{"compound": "CeB2C2", "space_group": "P4/mbm", "system": "(001) slab, slab: large", "method": "RPBE", "ΔE_H (RPBE) [eV]": -0.84}
{"compound": "Ni3In2Sn", "space_group": "P6/mmm", "system": "(0001) surface, slab: large", "method": "RPBE", "ΔE_H (RPBE) [eV]": -0.54, "ΔE_Cl (RPBE) [eV]": -0.63, "DFT-RPBE ΔΔE_ads(H − Cl) [eV]": 0.08}
{"compound": "SnCd2Ni3", "space_group": "Cm", "system": "(001) slab", "method": "RPBE", "remark": "relaxed again to a volume 9% larger than its try's", "ΔE_H (RPBE) [eV]": -0.02}
{"compound": "Co10GeB3", "space_group": "Fm-3m", "system": "(111) slab", "method": "RPBE", "ΔE_H (RPBE) [eV]": -0.41, "ΔE_S (RPBE) [eV]": -1.63, "DFT-RPBE ΔΔE_ads(H − S) [eV]": 1.22}
{"compound": "CoAgTe4", "space_group": "P21/c", "system": "(010) slab, slab: large", "method": "RPBE", "ΔE_H (RPBE) [eV]": 0.08, "ΔE_Cl (RPBE) [eV]": -0.16, "DFT-RPBE ΔΔE_ads(H − Cl) [eV]": 0.23}
{"compound": "VTaO4", "space_group": "I41md", "system": "(100) slab", "method": "RPBE", "ΔE_H (RPBE) [eV]": 0.09}
{"compound": "MnB (manganese monoboride)", "space_group": "Cmcm", "system": "(111) slab, slab: large", "method": "RPBE", "ΔE_H (RPBE) [eV]": -0.34, "ΔE_N (RPBE) [eV]": -0.60, "DFT-RPBE ΔΔE_ads(H − N) [eV]": 0.25}
{"compound": "C54 niobium disilicide", "space_group": "Fddd", "system": "(311) slab, slab: large", "method": "RPBE", "ΔE_H (RPBE) [eV]": -0.06}
{"compound": "Ni2MgSi2", "space_group": "I4/mmm", "system": "(103) slab", "method": "RPBE", "ΔE_H (RPBE) [eV]": -0.35, "ΔE_S (RPBE) [eV]": -1.37, "DFT-RPBE ΔΔE_ads(H − S) [eV]": 1.02}
{"compound": "SnPbCo2W2Ta2", "space_group": "Pmm2", "system": "(001) slab", "method": "RPBE", "ΔE_H (RPBE) [eV]": -0.96}
{"compound": "Ir2Ni3P3", "space_group": "I4/mmm", "system": "(001) slab, slab: large", "method": "RPBE", "ΔE_H (RPBE) [eV]": -0.04, "ΔE_S (RPBE) [eV]": 0.03, "DFT-RPBE ΔΔE_ads(H − S) [eV]": -0.07}
{"compound": "PdRhP", "space_group": "Pnma", "system": "(210) slab", "method": "RPBE", "ΔE_H (RPBE) [eV]": -0.44, "ΔE_S (RPBE) [eV]": -1.14, "DFT-RPBE ΔΔE_ads(H − S) [eV]": 0.70}
{"compound": "CuGeSbTe", "space_group": "P-421m", "system": "(001) slab", "method": "RPBE", "remark": "relaxed again to a volume 9% larger than its try's", "ΔE_H (RPBE) [eV]": 0.56, "ΔE_ads(CO) at the RPBE level [eV]": -0.34, "difference in adsorption energy (H minus CO) calculated with the RPBE functional [eV]": 0.89}
{"compound": "TiBaN2", "space_group": "Pbca", "method": "RPBE", "ΔE_H (RPBE) [eV]": -0.70}
{"compound": "RuBa4O5", "space_group": "Immm", "system": "(001) slab, slab: large", "method": "RPBE", "ΔE_H (RPBE) [eV]": -0.05, "ΔE_ads(CO) at the RPBE level [eV]": -0.85, "difference in adsorption energy (H minus CO) calculated with the RPBE functional [eV]": 0.81}
{"compound": "Ni12Co8CsN4", "space_group": "P4/mmm", "system": "(001) slab", "method": "RPBE", "ΔE_H (RPBE) [eV]": 0.01}
{"compound": "TaTiN2", "space_group": "P4/mmm", "system": "(110) slab", "method": "RPBE", "ΔE_H (RPBE) [eV]": -0.41, "ΔE_ads(OH) at the RPBE level [eV]": -1.30, "difference in adsorption energy (H minus OH) calculated with the RPBE functional [eV]": 0.89}
{"compound": "Sn3Cu5PtLi3", "space_group": "Cmc21", "system": "slab: large", "method": "RPBE", "ΔE_H (RPBE) [eV]": -0.35, "ΔE_S (RPBE) [eV]": -1.49, "DFT-RPBE ΔΔE_ads(H − S) [eV]": 1.14}
{"compound": "HfScP2", "space_group": "P4/nmm", "system": "slab: large", "method": "RPBE", "ΔE_H (RPBE) [eV]": 0.26, "ΔE_ads(CO) at the RPBE level [eV]": -0.65, "difference in adsorption energy (H minus CO) calculated with the RPBE functional [eV]": 0.92}
{"compound": "ScTiN2", "space_group": "I41/amd", "system": "(100) surface", "method": "RPBE", "ΔE_H (RPBE) [eV]": 0.46}
{"compound": "delafossite AgRhO2", "space_group": "R-3m", "system": "(01-12) surface", "method": "RPBE", "ΔE_H (RPBE) [eV]": -0.16}
{"compound": "Ga4Ni", "space_group": "I4/mmm", "system": "(001) slab, slab: large", "method": "RPBE", "remark": "relaxed again to a volume 8% larger than its try's", "ΔE_H (RPBE) [eV]": 0.13}
{"compound": "Ta3TiC4", "space_group": "Pm-3m", "system": "(100) slab", "method": "RPBE", "ΔE_H (RPBE) [eV]": 0.24}
{"compound": "Fe2Co3Ga", "space_group": "P-3m1", "system": "(10-12) surface", "method": "RPBE", "ΔE_H (RPBE) [eV]": -0.59, "ΔE_N (RPBE) [eV]": -0.52, "DFT-RPBE ΔΔE_ads(H − N) [eV]": -0.08}